Simulation summary

* Li2UF5 (Cmmm): r2SCAN+U lead of parallel spins over the best other order -8.7 meV per magnetic atom
* rhombohedral Sn2SbAs (No. 166): anisotropic Eliashberg theory in r2SCAN superconducting temperature by anisotropic Eliashberg theory in r2SCAN 1.7 K
* Ag2O (Fm-3m): DFT-r2SCAN net moment 0.00 μB per atom
* RbKPtBi2 (Cmcm): DFT-HSE06 theoretical least direct gap 0.68 eV
* ScHfN2 (I41/amd): DFT-r2SCAN least plasma energy over polarisations 6.45 eV, share of sunlight that a flat surface absorbs 24 %, plasmonic quality −ε1/ε2 at 633 nm 6.98, reflectance at 633 nm 90 %, contrast of the reflectance between polarisations at 633 nm 4 points, ratio of the second-greatest to the greatest of the three principal plasma energies 1
* rhombohedral RaSeCl6 (No. 166): r2SCAN+rVV10 energy of formation -1.40 eV per atom
* CsMgH3 (Pm-3m): DFT-r2SCAN volume 15.3 Å³ per atom
* monoclinic InCs3F6 (No. 14): DFT-r2SCAN energy of formation -2.98 eV per atom
* tetragonal Pb2Tl4TbK (No. 139): a learned potential, at 300 K with vibrations, on a structure that the potential relaxed and DFT didn't volume at 300 K with vibrations by a learned potential 28.13 Å³ per atom
* AgBiS2 (C2/c): DFT-r2SCAN electronic permittivity 11.68, lowest optical vibration at Γ 14 cm⁻¹, highest vibration at Γ, with the longitudinal shift 276 cm⁻¹, mean frequency of the polar vibrations 17 cm⁻¹
* cubic InLaLi2 (No. 225): PBEsol, quasi-harmonic to first order mean linear thermal expansion at 300 K by PBEsol 20.3 10⁻⁶/K, mean Grüneisen parameter at 300 K by PBEsol 1.43, thermal pressure coefficient at 300 K by PBEsol 2.49 MPa/K
* rhombohedral barium calcium carbonate (BaCa(CO3)2) (No. 148): DFT-r2SCAN net moment 0.00 μB per atom
* Y2CF2 (P-3m1): r2SCAN+rVV10 net moment 0.00 μB per atom
* Sc2ZrO5 (P-1): DFT-r2SCAN net moment 0.00 μB per atom
* tetragonal In2BaPo4 (No. 97): DFT-HSE06 theoretical least direct gap 1.42 eV
* cubic AlTcSc2 (No. 225): DFT-r2SCAN energy of formation -0.40 eV per atom
* monoclinic TiCuRb3S4 (No. 5): DFT (LDA) net moment 0.00 μB per atom
* rhombohedral ScRbSe2 (No. 166): r2SCAN+rVV10 lowest optical vibration 80 cm⁻¹, highest vibration at Γ, with the longitudinal shift 296 cm⁻¹, total width of the hyperbolic ranges 143 cm⁻¹
* monoclinic NaRbSiO3 (No. 4): DFT-r2SCAN (remark: without LO-TO splitting) top optical phonon 1027 cm⁻¹
* tetragonal trisodium phosphate (Na3PO4) (No. 121): DFT-r2SCAN electronic permittivity 2.19
* NaAsF6 (Cm): r2SCAN, of the electrons alone, at long wavelengths refractive index 1.316, birefringence 0.011
* trigonal In4TeSe3 (No. 156): r2SCAN+rVV10 net moment 0.00 μB per atom
* tetragonal TaRbOCl4 (No. 75): r2SCAN+rVV10 static permittivity 8.1
* tetragonal In5RuTh (No. 123): DFT-PBE density 8.82 g/cm³, energy above competing phases 11 meV/atom, cohesive energy 3.77 eV/atom, states at Fermi level 0.50 per eV per atom